DFT results

When Ta on Zr's site in HfZrO4 in Cmmm (in the growth that favours it most) is calculated with r2SCAN with HSE06 band edges (remark: further charges may be stable), the defect formation energy ΔH$_D$,q (q = +1, E$_F$ = E$_V$) is -3.89 eV.
When the $\mathrm{V_{S}}$ defect in CuAlTeS in Cc (in the growth that favours it most) is calculated with r2SCAN with HSE06 band edges, the ΔH$_f$ (E$_F$ = E$_{VBM}$ + E$_g$/2) is 1.94 eV.
When Ta$_2$VTe$_6$ in C2/m is calculated with r2SCAN+rVV10, the layer thickness d (between outermost atomic centres) is 3.65 angstrom, the layer-to-layer distance in the crystal is 6.96 angstrom and the shortest interlayer contact is 4.01 angstrom.
We ran HSE06 on Rb$_2$Pb$_4$O$_7$ (001) in P$\bar{1}$ (outermost layer Pb, subsurface Pb and O, from the bulk band edges) and found that its IP is 5.99 eV.
When Gd$_5$Fe$_2$B$_6$ (0001) in R$\bar{3}$m (outermost layer Gd, subsurface 2 Gd) is calculated with r²SCAN, the WF is 2.86 eV.
When the $\mathrm{Er_{Zn}}$ defect in Zn$_3$BeS$_4$ in I$\bar{4}$2m (site 2a at 0 0 0, in the growth that favours it most) is calculated with r2SCAN with HSE06 band edges, the ΔH$_f$ (E$_F$ = E$_{VBM}$ + E$_g$/2) is 1.44 eV.
When the (001) surface of AlV2O4 in I41/amd (ending in half a plane of V2O4 over Al) is calculated with r²SCAN, the γ$_{surf}$ is 2.00 J/m2.
When Br on Se's site in BaSe3 in P-421m (site 4e at 0.19 0.69 0.48) is calculated with r2SCAN+rVV10 with HSE06 band edges, the (1+/0) CTL above the VBM is 0.78 eV, the (1+/0) CTL below the CBM is 1.13 eV, the (0/1−) CTL above the VBM is 1.19 eV and the (0/1−) CTL below the CBM is 0.73 eV.
We ran HSE06 on Cr on Zr's site in ZrO2 in Pca21 and found that its (1−/2−) CTL above the VBM is 4.18 eV and its (1−/2−) CTL below the CBM is 1.32 eV.
When the $\mathrm{In_{Ba}}$ defect in Ba$_4$In$_2$Te$_2$Se$_5$ in P4/mbm (site 4g at 0.15 0.66 0) is calculated with r2SCAN+rVV10 with HSE06 band edges, the no. of unpaired electrons for defect charge +1 is 0.00, the no. of unpaired electrons for defect charge 0 is 1 and the no. of unpaired electrons for defect charge -1 is 0.00.
We ran r2SCAN+rVV10 with HSE06 band edges on the $\mathrm{V_{S}}$ defect in Sb$_8$Se$_3$S$_9$ in P$\bar{1}$ (site 2i at 0.48 0.81 0.21) (remark: further charges may be stable) and found that its (2+/0) CTL above the VBM is 0.98 eV and its (2+/0) CTL below the CBM is 0.70 eV.
When Cs$_3$NaMo$_2$O$_8$ (0001) in P$\bar{3}$m1 (outermost layer half a layer of Na, subsurface Cs, from the bulk band edges) is calculated with r²SCAN, the IP is 5.29 eV.
We ran HSE06 on the $\mathrm{C_{Si}}$-$\mathrm{As_{Si}}$ associate in 4H-SiC (remark: shallow levels aren't counted) and found that its only stable charge state is 1 e.
We ran r²SCAN on the random-alloy phase of (Zr$_x$Hf$_{1-x}$)$_2$Si (x = 0.75) in I4/mcm and found that its mean atomic volume is 19.2 Å³/atom.
We ran r2SCAN with HSE06 band edges on the $\mathrm{Nb_{Ti}}$ defect in karrooite (MgTi$_2$O$_5$) in Cmcm (remark: further charges may be stable) and found that its no. of unpaired electrons for defect charge +1 is 0.00 and its no. of unpaired electrons for defect charge 0 is 1.
We ran HSE06 on CaY$_2$O$_4$ (311) in Fd$\bar{3}$m (outermost layer half a layer of Y, subsurface 3 O, from the bulk band edges) and found that its IP is 5.77 eV.